Simulation summary

ordered BaTe<sub>0.25</sub>Se<sub>0.75</sub> (Im-3m, No. 229) by GGA-PBEsol => hole mass (harmonic mean over directions) 0.284 m_e, shear modulus (Hill average) 20.77 GPa, Young's modulus (Hill average) 53.47 GPa, highest zone-centre vibration of the computed cell 125.8 cm⁻¹, Poisson's ratio (Hill average) 0.287, longitudinal speed of sound in a polycrystal 3.404 km/s
ordered GaTe<sub>0.25</sub>S<sub>0.75</sub> (Cm, No. 8), two-dimensional crystal, 2 layers by HISS+SOC (remark: doubtful) => ionization energy 5.46 eV
ZnAlGaSe<sub>2</sub>S<sub>2</sub> (P222, No. 16) by SevenNet-l3i5 (machine-learned potential) => bulk modulus 46 GPa
HfTa<sub>2</sub>Ge<sub>2</sub> (P4/mbm, No. 127) by vdW-DF3-opt1 (remark: doubtful: it includes the strain energy of another functional's geometry) => formation energy -0.45 eV per atom
Hf4GeC2S (P-6m2), neutral C interstitial, 32-atom cell by HSEsol => density of states within about 0.4 eV of the Fermi level 0.211 states/eV per atom
Na<sub>4</sub>CuAgCl<sub>6</sub> (Cmmm, No. 65) by LDA (remark: doubtful: it includes the strain energy of another functional's geometry) => formation energy -1.44 eV per atom
YHf5N6 (C2/m), (010) surface, 4.8 Å film by vdW-DF-cx => work function 3.37 eV
ordered W<sub>0.6</sub>Mo<sub>0.4</sub>S<sub>2</sub>, two-dimensional crystal by r2SCAN+rVV10 => electron affinity 4.19 eV